{"compound": "a free-standing (100) film of 6 cation layers cut from monoclinic (P21/c) ZrO2", "system": "with 1 × (3 O replaced by 2 N) on each face per 28 Å² cell", "method": "r²SCAN+rVV10", "remark": "not checked against measurements", "average nearest-neighbour bond length in cation plane 1 counted inwards from the surface (mean of upper and lower faces) [Å]": 2.057, "average nearest-neighbour bond length in cation plane 2 counted inwards from the surface (mean of upper and lower faces) [Å]": 2.161, "average nearest-neighbour bond length in cation plane 3 counted inwards from the surface (mean of upper and lower faces) [Å]": 2.143}
{"compound": "the reaction Mo(HBr)(NH)* → Mo(NH)* + HBr* on Mo/N-terminated β-Mo2N(001)", "method": "r²SCAN+rVV10//rev-vdW-DF2", "remark": "this method puts whole depositions too far uphill; the program warned about an electronic state", "ΔE of reaction with adsorbates at infinite separation [eV]": 0.25}
{"compound": "gaseous Ba(OH)2⁻", "system": "doublet, anion of: dihydroxobarium", "method": "ωB97X-D3(BJ)", "Hirshfeld charge of the barium atom [e]": 0.01, "net charge of each hydroxo group from Hirshfeld population analysis [e]": -0.50, "net Hirshfeld spin population at the Ba site": 0.98, "Hirshfeld spin population on each OH ligand": 0.01}
{"compound": "ligand redistribution Co(CH2CHCH2)(CO)3(g) + Si2H6(g) → CoH(CO)3(g) + CH2CHCH2SiH2SiH3(g)", "method": "ωB97X-D3(BJ)", "remark": "a structure keeps a stray imaginary mode", "transition-state entropy at 298 K and 1 bar (relative to the separated reactants, singlet path) [J/(mol K)]": -155.1, "zero-point contribution to the transition-state enthalpy (relative to the separated reactants, singlet path) [kJ/mol]": 0.0}
{"compound": "isolated Se⁰–Se⁰ atom pair", "system": "lowest electronic state found, spin-unrestricted", "method": "scalar-relativistic r²SCAN", "mean-square total spin ⟨S²⟩ at a distance of 0.25 Å": 2.00, "mean-square total spin ⟨S²⟩ at a distance of 0.3 Å": 0.00, "mean-square total spin ⟨S²⟩ at a distance of 0.35 Å": 0.00, "mean-square total spin ⟨S²⟩ at a distance of 0.4 Å": 0.00, "mean-square total spin ⟨S²⟩ at a distance of 0.45 Å": 0.00, "mean-square total spin ⟨S²⟩ at a distance of 0.5 Å": 0.00}
{"compound": "clean ruthenium (0001) surface", "system": "reaction Hf(NMe2)4 → C8H23HfN4* + H* (by C-H scission; Hf(NMe2)4 = tetrakis(dimethylamido)hafnium) at a full inhibitor layer of acetylacetone (enol) (bound by Hacac → C5H7O2* + ½ H2; 2.5 per nm²), 1.57 nm² cell", "method": "rev-vdW-DF2//r²SCAN+rVV10", "remark": "not checked against measurements; the inhibitors move aside, over an unknown barrier", "E_TS relative to the separated reactants [eV]": 0.33, "reaction barrier from the adsorbed state [eV]": 1.16, "shift of the transition-state energy by the inhibitor, inhibited less uninhibited surface, each at its best site [eV]": 3.17, "reaction energy from the separated reactants to the adsorbed products [eV]": -0.51}
{"compound": "a Si dangling bond (backed by two N and one O) with P in place of the Si near the interface of SiO2 on Si3N4", "system": "0.7 Å into the amorphous Si3N4 from interface 2", "method": "HSE06 hybrid DFT", "remark": "one site in one model; shallow levels aren't counted; the defect moves or rebonds away from this site", "preferred charge state for a Fermi level at the valence band top of amorphous Si3N4 [e]": 2, "equilibrium defect charge in the n-type limit, E_F = E_C of amorphous Si3N4 [e]": -2}
{"compound": "surface reaction BN(ads) → B(ads) + N(ads) on Mo(321)", "method": "rev-vdW-DF2", "remark": "not checked against measurements", "ΔE of reaction with adsorbates at infinite separation [eV]": 0.65}
{"compound": "substitutional nitrogen impurity (N_O) in an amorphous oxide of Ga and Zn in the atomic ratio 1:5", "system": "at an O site originally bonded to Ga at 1.80 Å, Zn at 1.89 Å, Zn at 1.98 Å, Fermi level at the conduction band minimum, against ½N2 and ½O2", "method": "HSE06 hybrid DFT", "remark": "a learned potential made the glass; not checked against measurements, and a related check on crystals missed; one site in one model", "energy of formation for charge state +1 [eV]": 5.95, "energy of formation for charge state -1 [eV]": 4.25}
{"compound": "single Cr atom on suspended single-layer 1T-PtS2 with one V_S in the top face", "method": "RPBE on r²SCAN+rVV10 geometries", "remark": "the same calculation in r2SCAN+rVV10 missed its lab check", "ΔE_TS for atom permeation, referenced to the gas-phase atom [eV]": -0.56, "energy difference between the penetration transition state and an adatom on the pristine sheet, positive if the transition state is higher [eV]": 0.78}
{"compound": "Al–Ce co-doped polar o-phase HfO2 (Pca2_1) with Al on 6.25% and Ce on 3.12% of cation sites, compensated by vacancies on 1.56% of O sites", "system": "stress-free, one quasi-random Hf29Al2CeO63 cell, uniform polarization reversal with oxygen crossing the cation planes, through Pbcm", "method": "r²SCAN+rVV10", "remark": "this method missed its lab check; includes an atom's hop to another site; real films switch at far lower fields", "forward-switching intrinsic E_c, from the steepest gradient of the energy–polarization path [MV/cm]": 16.3, "E_c,int from the path's maximum slope, backward direction [MV/cm]": 16.3}
{"compound": "dipolar dissociation (DD) channel e⁻ + CoHCl → Cl⁻ + [CoH]⁺ + e⁻ (gas phase)", "method": "r²SCAN-D4//ωB97X-D3(BJ)", "remark": "not checked against measurements", "thermochemical threshold E_th(0 K) [eV]": 8.58}